First-principles data

Formula, Space group, Case, Method, Remark, Result
α-cristobalite SiO2(101) surface with 4.9 F atoms per nm², -, "surface F atom (bonded to C of the adsorbate; 0.3 Å above the adsorbate-free surface's top heavy atom) beside reacted CF2 (turned into CF3 (with F from the slab, on Si)), θ = 0.61 nm⁻²", r²SCAN+rVV10, other products may be lower, bond length F-C (to the adsorbate) 1.36 Å
clean rutile GeO2(110), -, "ordered monolayer of the thiol C4H10S (R-SH → RS* + H*, R = butyl, H* on a surface anion), surface density 2.8 molecules per nm², 1 in each cell", rev-vdW-DF2, sensitive to the slab's thickness, number of gauche bonds in the tails 0 per cell; mean number of bonds to the surface 1 per molecule; bond length from the molecule's S to the surface's Ge 2.31 Å
amorphous Ga2O3, -, "O atom (bonded to 2 Ga; 3.32 Å from the defect) at an O vacancy holding one H (charge +1; as H on metal; the missing O was bonded to 3 Ga; nearest metals Ga at 1.7 Å, Ga at 1.9 Å, Ga at 2.3 Å, Ga at 3.0 Å and Ga at 3.7 Å)", HSE06 on r²SCAN geometries, such values missed their lab check; a learned potential made the glass, quadrupole coupling C_Q of ¹⁷O 4.57 MHz
bare Al(111), -, "W atom (in Cl4W; bonded to 4 Cl, and to 4 Al of the surface) of the adsorbed product of the step WCl5 → WCl4* + Cl*, coverage 0.91 per nm²", PBEsol ΔSCF on r²SCAN+rVV10 geometries, "its lab check passed, but had no case like this; its calibration, in a metal, may not carry over; the product may have lower forms; about the mean of a spin-split line; less sure for a transition metal in a compound", "core-level W 4f7/2 binding energy (from the Fermi level, calibrated to one measured line) 31.52 eV"
"bare tetragonal SrTiO3(001), TiO2-ended", -, "ordered monolayer of the phosphonic acid C8H19O3P (R-PO(OH)2 → RPO3H* + H*, R = octyl, H* on a surface anion), surface density 2.2 molecules per nm², 2 in each cell", rev-vdW-DF2, this kind of calculation missed its lab check; such changes were mostly too negative, "change in work function on coating (the step in the vacuum level, with no band bending) -0.67 eV"
"AlN(10-10), with one OH on each top Al and one H on each top N", -, "band of the antisymmetric C-H stretch of CH3 bonded to Si (6 modes per cell) at the reacting site after the step O-H* + SiMe3(NMe2) → O-SiMe3* + HNMe2, 0.9 nm² cell", GGA-PBEsol, the product may have lower forms, harmonic wavenumber (intensity-weighted mean) 3029 cm-1
adsorbate-free W (110) facet, -, "C atom (bonded to 3 H and N; C-N 1.46 Å; one of 4 alike) of intact adsorbed Sn(NMe2)4, θ = 0.88 nm⁻²", r²SCAN+rVV10, "at best metastable, as a reacted form is lower", bond length C-H 1.10 Å; height above the adsorbate-free surface's top heavy atom 2.9 Å
rhodium, #225, "pair of hydrogen and oxygen interstitials, 108-site cell, pair separation 4.12 Å, no common host neighbours, H with 6 and O with 4 Rh neighbours", r²SCAN, -, change in the relaxation volume on pairing -0.1 Å³; largest displacement of a host atom 0.27 Å; Bader charge of H -0.08 e; shortest H-Rh distance 1.92 Å; Bader charge of O -0.85 e; shortest O-Rh distance 1.91 Å
hydroxylated α-Al2O3(0001) slab carrying 15.3 bridging OH groups per square nanometer of surface, -, "Hf atom (in a molecule with no bond to the surface; bonded to O and 11 C) of intact adsorbed Hf(MeCp)2Me(OMe), θ = 0.73 nm⁻²", r²SCAN ΔSCF on r²SCAN+rVV10 geometries, "its lab check passed, but had no case like this; its calibration, in a metal, may not carry over; less sure for a transition metal in a compound", "core-level Hf 4f7/2 binding energy (from the vacuum level of the adsorbate-free surface, calibrated to one measured line) 20.21 eV"
amorphous In-Ga oxide (In:Ga = 2:1), -, "O atom (bonded to 1 In and 2 Ga; 2.37 Å from the defect) at an O vacancy (charge +2; the missing O was bonded to 1 In and 2 Ga; nearest metals Ga at 2.1 Å, Ga at 2.2 Å, In at 2.3 Å, Ga at 3.2 Å and In at 3.5 Å)", LAK on r²SCAN geometries, such values missed their lab check; a learned potential made the glass, quadrupole coupling C_Q of ¹⁷O 5.57 MHz
HfSiO4, I41/amd, "Ti on Hf's site next to a vacancy of O, charge -2, spin 1, about Cs symmetry, nucleus: Hf with 7 O at 2.07 to 2.27 Å, 3.28 Å from the atom with the most spin", r²SCAN on HSE06 geometries, hardly checked against measurements for such a metal; the isotropic part lacks core polarization, isotropic ¹⁷⁷Hf hyperfine coupling a 8.84 MHz; axial ¹⁷⁷Hf hyperfine coupling b (A∥ = a + 2b) 1.56 MHz
zinc-blende GaAs, F-43m, "As on Ga's site next to interstitial H, charge +1, C3v symmetry", RPBE at r²SCAN's lattice, -, "bond length H-As (at the defect, 64-site cell, one k-point) 1.560 Å"
amorphous In-Zn oxide (In:Zn = 2:1), -, "mean spectrum of 8 random O atoms, defect-free, quenched sample 6, 1 eV broadening, energy scale calibrated to ZnO's measured peak", LAK with a full core hole on r²SCAN geometries, such values missed their lab check; a learned potential made the glass, onset of the O K-edge absorption (where the cross-section reaches 0.25 Mb) 531.64 eV; centroid of the O K-edge absorption (over 528 to 548 eV) 538.29 eV; peak energy of the O K-edge absorption (1st of 2 peaks) 533.5 eV; peak energy of the O K-edge absorption (2nd of 2 peaks) 537.4 eV
PH3 on Si(111) terminated by one OH group per surface Si atom, -, "coverage 0.87 × 10¹⁴ cm⁻², molecular state", HSE06-D3//r²SCAN+rVV10, not checked against measurements; an idealized termination, adsorption energy (negative if bound) -0.35 eV
short-circuited W(110)/HfO2(001)/W(110) capacitor with a polar Pca2_1 film, -, "8 cation planes thick, bcc W strained to fit the film, abrupt single-domain model, polarization counted from cubic fluorite, with 1/2 O removed and 1/2 N added for each outermost cation at its top interface, polarized away from the top interface, planes counted from the interface that the polarization points away from", r²SCAN+rVV10, not checked against measurements, density of states at the Fermi level in cation plane 1 0.088 per eV per cation; density of states at the Fermi level in cation plane 2 0.0035 per eV per cation; density of states at the Fermi level in cation plane 3 0.00028 per eV per cation; density of states at the Fermi level in cation plane 4 2.1e-05 per eV per cation; density of states at the Fermi level in cation plane 5 5.3e-05 per eV per cation; density of states at the Fermi level in cation plane 6 0.00062 per eV per cation
non-crystalline In–Ga–Zn oxide with [In]:[Ga]:[Zn] = 3:1:1, -, "H atom (of a hydroxyl; nearest O at 0.969 and 2.29 Å; its O has Zn at 1.94 Å (which has 4 O), In at 2.29 Å (5 O), In at 2.33 Å (6 O)) at interstitial H (charge +1; as a hydroxyl; nearest metals Zn at 2.3 Å, Zn at 2.5 Å, In at 2.6 Å, In at 2.8 Å and In at 2.8 Å)", r²SCAN, "such values missed their lab check, which had only other elements; a learned potential made the glass; includes a lasting rearrangement of the glass", quadrupole coupling C_Q of ²H 0.288 MHz; field-gradient asymmetry η 0.06
gaseous InMe2(CH2tBu), -, name: dimethyl(neopentyl)indium, binary-encounter-Bethe (BEB) theory on G0W0 levels//ωB97X-D3(BJ), this method missed its lab check, peak total electron-impact ionization cross section 26.4 Å²
amorphous indium gallium oxide with an atomic In:Ga ratio of 3:1, -, "In atom (bonded to 5 O and 1 H; to 6 O without the defect; 2.17 Å from the defect) at an O vacancy holding two H (charge +2; as one H on metal and a hydroxyl; the missing O was bonded to 3 In and 1 Ga; nearest metals Ga at 2.0 Å, In at 2.1 Å, In at 2.2 Å, In at 2.4 Å and In at 3.6 Å)", HSE06 on r²SCAN geometries, "such values missed their lab check, which had only other elements; a learned potential made the glass", quadrupole coupling C_Q of ¹¹⁵In 226 MHz
amorphous indium zinc oxide with an atomic In:Zn ratio of 5:1, -, "O atom (bonded to 4 In; 2.46 Å from the defect) at interstitial H (charge -1; as H on metal; nearest metals In at 1.8 Å, In at 2.3 Å, In at 2.5 Å, In at 3.1 Å and In at 3.1 Å)", LAK on r²SCAN geometries, such values missed their lab check; a learned potential made the glass; usually not the lowest form at this charge; includes a lasting rearrangement of the glass, quadrupole coupling C_Q of ¹⁷O 3.83 MHz
diffusion of the pair of substitutional S and a vacancy on Ni sites along the Σ5 (210)[001] symmetric tilt grain boundary in CsCl-type NiAl, -, -, GGA-PBEsol, not checked against measurements; a path might leave an antisite behind; may depend on the cell's width; a lower path may exist, "migration barrier (along [001]) 1.37 eV; migration barrier in the easiest direction minus the bulk's -1.33 eV; migration barrier in the easiest direction minus the bulk's, plus the segregation energy -2.97 eV"
HfZrO4, Pc, "Si on Hf's site next to Sr on Hf's site, polar orthorhombic phase, Hf and Zr in alternate (001) planes, charge -1, spin 1/2, about C1 symmetry, nucleus: Zr with 7 O at 2.06 to 2.34 Å, 2.15 Å from the atom with the most spin", DD-PBE0 on HSE06 geometries, this charge is never the stable one, quadrupole coupling eQVzz/h of ⁹¹Zr 33.9 MHz; net spin on the atom (in its Voronoi cell) 0.004 electrons
clean β-Si3N4(10-10) slab, -, "surface N atom (bonded to 3 Si; 2.0 Å below the adsorbate-free surface's top heavy atom; one of 2 alike) beside intact adsorbed acetic acid, θ = 0.76 nm⁻²", r²SCAN+rVV10, "at best metastable, as a reacted form is lower; a bond of the surface opens", shortest bond length N-Si 1.76 Å; longest bond length N-Si 1.79 Å
the gas-phase ligand exchange CoCl2 + SiH2I2 → CoClI + SiH2ClI, -, -, transition-state theory with Eckart tunneling on CCSD(T)//ωB97X-D3(BJ), "not checked against measurements; its basis overbinds saddles with such heavy atoms, so the barrier is probably too low", "log10 of the rate constant in cm³ molecule⁻¹ s⁻¹ (100 °C, high-pressure limit) -15.7; log10 of the rate constant in cm³ molecule⁻¹ s⁻¹ (200 °C, high-pressure limit) -15.3; log10 of the rate constant in cm³ molecule⁻¹ s⁻¹ (300 °C, high-pressure limit) -15.1; log10 of the rate constant in cm³ molecule⁻¹ s⁻¹ (400 °C, high-pressure limit) -14.9"
"breaking of the Si-N bond in a cluster model of SiBN, SiF3-NHBH2, on reaction with HF2⁻ in the aqueous phase", -, "3 extra explicit H2O, [etchant] = 1 M, associative pathway", ωB97M-V/C-PCM//B3LYP-D4, this method missed its lab check; ωB97M-V's Si-N barriers are far below those from measured etch rates, "Gibbs energy barrier at 25 °C (largest rise from the reactants or any minimum reached first) 54.4 kJ/mol; log10 of the Eyring rate per bond in s⁻¹ (25 °C, 1 mol/L of etchant) 3.3"